Calculated properties

r2SCAN+rVV10 predicts that CsAgTiTe3 [No. 11] has a number of 5p electrons per cesium atom in filled states of 6.0, a barycentre of the filled part of the Cs 5p band referenced to the valence band edge Ev of -9.27 eV, a number of 4d electrons per silver atom in filled states of 9.9, a barycentre of the filled part of the Ag 4d band referenced to the valence band edge Ev of -4.78 eV, a number of 3d electrons per titanium atom in filled states of 2.7 and a barycentre of the filled part of the Ti 3d band referenced to the valence band edge Ev of -2.36 eV.
r²SCAN predicts that MgPd6Te [No. 123] has a number of 4d electrons per palladium atom in filled states of 9.4, a palladium 4d band centre (filled states only, Fermi level at zero) of -2.67 eV, a number of 5s electrons per tellurium atom in filled states of 1.8, a tellurium 5s band centre (filled states only, Fermi level at zero) of -12.44 eV, a number of 5p electrons per tellurium atom in filled states of 3.7 and a tellurium 5p band centre (filled states only, Fermi level at zero) of -5.60 eV.
r²SCAN predicts that Cu2Au3Ga [No. 65] has a number of 3d electrons per copper atom in filled states of 9.8, a copper 3d band centre (filled states only, Fermi level at zero) of -2.57 eV, a number of 5d electrons per gold atom in filled states of 9.7, a gold 5d band centre (filled states only, Fermi level at zero) of -5.04 eV, a number of 4s electrons per gallium atom in filled states of 1.3 and a gallium 4s band centre (filled states only, Fermi level at zero) of -7.05 eV.
r²SCAN predicts that Sc8RhPd2 [No. 12] has a number of 3d electrons per scandium atom in filled states of 1.8, a scandium 3d band centre (filled states only, Fermi level at zero) of -1.40 eV, a number of 4d electrons per rhodium atom in filled states of 8.4, a rhodium 4d band centre (filled states only, Fermi level at zero) of -2.94 eV, a number of 4d electrons per palladium atom in filled states of 9.2 and a palladium 4d band centre (filled states only, Fermi level at zero) of -3.65 eV.